## Y2GaSi2 (space group Immm)
r²SCAN results
elastic constant C44: 45.7 GPa
elastic constant C55: 82.8 GPa
elastic constant C66: 49.1 GPa

## Ta15W (space group Pm-3m)
r²SCAN results
elastic constant C11: 285 GPa
elastic constant C12: 169 GPa
elastic constant C44: 75.2 GPa

## SrNiP2O7 (space group P2_1/c)
r2SCAN+U results
elastic constant C46: -9.6 GPa

## La(CN2)Cl (space group P21/m)
r²SCAN results
elastic constant C46: 5.5 GPa